First-principles data

| Compound | Symmetry | Case | Functional | Remark | Result |
|---|---|---|---|---|---|
| Cu3Al | No. 59 | V(Cu)-C(i) complex, vacancy on the 4e Cu site, with the a axis shorter than b | RPBE | not checked against measurements; a lower pair with a displaced host atom isn't counted | formation energy relative to the most stable C site in the extreme Cu-rich limit, where a native defect has zero formation energy 0.84 eV; formation energy relative to the most stable C site in the extreme Al-rich limit, where a native defect has zero formation energy 0.68 eV; formation energy relative to the most stable C site, at the midpoint of the chemical potential range 0.76 eV |
| Rh2Si | No. 62 | V(Rh)-C(i) complex, vacancy on the 4c Rh site whose nearest neighbor is Si at 2.47 Å | RPBE | not checked against measurements | formation energy relative to the most stable C site in the extreme Rh-rich limit, where a native defect has zero formation energy 2.71 eV; formation energy relative to the most stable C site in the extreme Si-rich limit, where a native defect has zero formation energy 0.00 eV; formation energy relative to the most stable C site, at the midpoint of the chemical potential range 0.75 eV |
| AuAl | P21/m | interstitial C next to a vacancy of Al, vacancy on the 2e Al site whose nearest neighbor is Au at 2.59 Å, cell with β = 92° | RPBE | not checked against measurements; a lower pair with a displaced host atom isn't counted; may depend on the cell's size; only metastable, as the same atoms are lower as a pair | formation energy relative to the most stable C site in the extreme Au-rich limit, where a native defect has zero formation energy 0.76 eV; formation energy relative to the most stable C site in the extreme Al-rich limit, where a native defect has zero formation energy 2.49 eV; formation energy relative to the most stable C site, at the midpoint of the chemical potential range 1.63 eV |